Simulation summary

aqueous oxidation of the Si-H bond of Si(OSiH3)3-H (a cluster model of silicon's native oxide) by H2O2 with H3O⁺, 3 more explicit waters, c(etchant) = 1 mol/L, etchant preassembled, oxidation in multiple steps
functional: PBE0-D3(BJ)/SMD//B3LYP-D4
remark: this method missed its lab check; the change with temperature is unreliable
lg(k/s⁻¹) per bond from Eyring theory at 80 °C and c(preassociated etchant) = 1 mol/L: -4.8

a-SiO2 with a surface OH coverage of 4.1 per nm², reaction RuCpEt(CO)2 → Ru(C5H5)Et(CO)* + CO (RuCpEt(CO)2 = dicarbonyl(cyclopentadienyl)(ethyl)ruthenium) at a full inhibitor layer of (dimethylamino)trimethylsilane (bound by SiMe3(NMe2) + H* → SiC3H9* + C2H7N; 2.8 per nm²), less one molecule per cell,, 1.45 nm² slab cell, gas phase at 10 Pa
functional: transition-state theory on HSE06-D3(BJ)//r2SCAN+rVV10
remark: not checked against measurements; one patch of a glass that a learned potential made; the slab has a lower form; with estimated vibrations
log10 of the rate constant from the adsorbed state in s⁻¹ at 250 °C: -10.6

gas-phase reaction RuOF3 → RuOF2 + F
functional: optB88-vdW//PBE0-D3(BJ)
remark: not checked against measurements; a ground state's spin is unsure
ΔrH(298 K): 341.5 kJ/mol

SrNb4O6 (P4/mmm), r2SCAN structure
functional: LAK + Boltzmann transport with a constant mean free path
remark: not checked against measurements
transverse orbital magnetoresistance ratio averaged over three axes for field times mean free path of 100 T nm: 2.4 %
transverse orbital magnetoresistance ratio averaged over three axes for field times mean free path of 1000 T nm: 110 %
orbital contribution to the longitudinal magnetoresistance at Bλ = 100 T nm, averaged over x, y and z: 2.0 %
orbital contribution to the longitudinal magnetoresistance at Bλ = 1000 T nm, averaged over x, y and z: 34 %

SiClN(CH3)2(a) → N(CH3)2(a) + SiCl(a) at the Si-terminated Mo3Si(110) surface
functional: RPBE//rev-vdW-DF2
remark: not checked against measurements
ΔE of reaction with adsorbates at infinite separation: 0.25 eV

amorphous Si3N4 (NH2: 4.3 nm⁻², NH: 4.3 nm⁻²), surface Si atom (bonded to 3 N, and to N of the adsorbate; 1.3 Å below the adsorbate-free surface's top heavy atom) beside intact adsorbed Mo(NMe2)4, adsorbate coverage of 0.86 per nm²
functional: r2SCAN+rVV10
remark: one small patch, and a learned potential made the glass; the surface is metastable, as it has a lower form; partly dissociated, with a bond stretched by over 18%; a bond of the surface opens
shortest Si–N bond length: 1.71 angstrom
d_max(Si–N): 1.75 angstrom
Si–N bond length to the adsorbate: 1.82 angstrom

amorphous In-Ga-Zn oxide (In:Ga:Zn = 1:3:2), Ga atom (neighbours O at 1.87, 1.87, 1.92, 2.02 and 2.21 Å; nearest metal Zn at 2.91 Å; 2.2 Å from the defect) at interstitial H (charge 0; as H on metal; nearest metals Zn at 1.9 Å, In at 2.2 Å, Ga at 2.2 Å, Ga at 3.1 Å and Ga at 3.3 Å)
functional: r2SCAN meta-GGA
remark: a learned potential made the glass; the structure isn't a minimum in HSE06; this form is never the stable one in HSE06
s contribution to the local spin moment in the PAW sphere: -0.006 electrons
p-electron spin moment of the atom within its PAW sphere: -0.007 electrons
d contribution to the atomic spin moment inside the PAW sphere: 0.002 electrons

H⁻ + GeF2Cl⁺ ion-pair channel of gas-phase GeHF2Cl under electron impact
functional: ωB97M-V//ωB97X-D3(BJ)
remark: not checked against measurements
reaction threshold energy from thermochemistry at 0 K: 12.11 eV

gas-phase dissociation ZnMe(SH) → ZnMe + SH
functional: CCSD(T)//ωB97X-D3(BJ)
remark: not checked against measurements
bond dissociation energy D_0: 3.78 eV

zincblende gallium phosphide (F-43m, no. 216), phosphorus monovacancy, charge 0, spin 1/2, about Cs symmetry, nucleus: P with 4 Ga at 2.35 to 2.39 Å, 4.54 Å from the atom with the most spin, mean of 2 alike
functional: DD-PBE0 on HSE06 geometries
remark: this charge is never the stable one; the isotropic part lacks core polarization
isotropic ³¹P hyperfine coupling constant: 56.0 MHz
axial hyperfine parameter b of phosphorus-31 (with A∥ = a + 2b): 9.00 MHz

the product complex of the gas-phase ligand exchange NbBr5 + Al(CH3)2Cl → NbBr4Cl + Al(CH3)2Br, singlet
functional: PW6B95-D3(BJ)//ωB97X-D3(BJ)
remark: not checked against measurements
enthalpy relative to the separated reactants at 298 K: -90.3 kJ/mol

rutile tin dioxide, substitutional silicon impurity at the tin site, charge +1, spin 1/2, about C2v symmetry, nucleus: O with 1 Si at 1.82 Å and 2 Sn at 2.12 to 2.14 Å, 2.64 Å from the atom with the most spin, mean of 4 alike
functional: HSE06 hybrid DFT
Fermi contact hyperfine coupling a_iso of ¹⁷O: -2.71 MHz
A_dip(¹⁷O) (A∥ = A_iso + 2A_dip): -4.84 MHz
e²qQ/h for ¹⁷O: 6.17 MHz
asymmetry parameter η: 0.47
local spin population from Voronoi analysis: 0.025 electrons
atomic s spin population ρs (PAW sphere): 0.001 electrons